When Ga2AlInO6 (R3) is calculated with PBEsol+D3 (remark: doubtful: it includes the strain energy of another functional's geometry), the energy relative to the composition-weighted average of GaAlO3 and GaInO3 in their R32 forms is 0.950 meV/atom.